DFT results

With r²SCAN+rVV10, we obtain for the reaction H2O(g) → O(surface) + H2(g) on 24.6 O atoms nm⁻² on initially bare CoSi2(111) ending in a Si-Co-Si trilayer (in-plane supercell area: 1.10 nm2) (remark: not checked against measurements; a rebuilt layer, which a real surface needn't reach; the slab may be too thin) an average reaction energy from zero to this coverage of -1.71 eV. Calculations on the reaction HCl(g) → Cl(surface) + 1/2 H2(g) on initially unpassivated GaN(10-10) with chlorine adsorbed to an areal density of 8.1 atoms/nm² (in-plane supercell area: 0.99 nm2) with r²SCAN+rVV10 (remark: not checked against measurements; a rebuilt layer, which a real surface needn't reach) yield an average reaction energy from zero to this coverage of -0.72 eV. With r²SCAN+rVV10, we obtain for the reaction O(surface) + 2 HF(g) → 2 F(surface) + H2O(g) on rearranged form of fluorinated hexagonal La2O3(0001), with F, after replacing 0.8 O per nm² by 2 F each (1.20 nm² cell) (remark: not checked against measurements) an average reaction energy from zero to this coverage of -1.95 eV. With r²SCAN+rVV10, we obtain for the reaction F(g) → F(surface) on initially bare GaAs(110), after adsorbing 11.8 F per nm² (1.35 nm² cell) (remark: this method missed its lab check on metals; a rebuilt layer, which a real surface needn't reach) an average reaction energy from zero to this coverage of -4.39 eV. With RPBE//r²SCAN+rVV10, we obtain for the reaction F(g) → F(surface) on initially bare Au(111), after adsorbing 13.7 F per nm² (0.87 nm² cell) (remark: r2SCAN+rVV10 missed its lab check; a rebuilt layer, which a real surface needn't reach) an average reaction energy from zero to this coverage of -2.28 eV. Calculations on the reaction 1/2 O2(g) → O(surface) on H-capped Ge(110) (H:Ge = 1:1 in the top layer) carrying 26.5 adsorbed O per nm² (in-plane supercell area: 1.36 nm2) with rev-vdW-DF2//r²SCAN+rVV10 (remark: r2SCAN+rVV10 missed its lab check on metals; a rebuilt layer, which a real surface needn't reach) yield an average reaction energy from zero to this coverage of -2.51 eV and a mean energy of reaction for raising the coverage from 17.7 per nm² to this value of -2.30 eV. With r²SCAN+rVV10, we obtain for the reaction HCl(g) → Cl(surface) + 1/2 H2(g) on initially clean diamond(100)-(2×1) with symmetric dimers after adsorption of 4.0 Cl atoms per nm² (in-plane supercell area: 1.01 nm2) (remark: this method missed its lab check on metals; r2SCAN+rVV10's magnetism here may be an artefact) an average reaction energy from zero to this coverage of -1.32 eV. With RPBE//r²SCAN+rVV10, we obtain for the reaction 1/2 I2(g) → I(surface) on I adsorbed on clean Rh(111), coverage 5.4 nm⁻² (in-plane supercell area: 0.75 nm2) (remark: r2SCAN+rVV10 missed its lab check; r2SCAN+rVV10's magnetism here may be an artefact) an average reaction energy from zero to this coverage of -1.46 eV and a mean energy of reaction for raising the coverage from 4.0 per nm² to this value of -1.23 eV.